DFT results

1. t-ZrO2, +0.75% biaxial strain in the (110) plane: PBE calculated band gap 4.02 eV [measured: unstrained ZrO2 (tetragonal, P42/nmc): band gap 5.8 eV]
2. HfZrO4 in P-4m2, at 2 GPa: PBE volume 11.3 Å³ per atom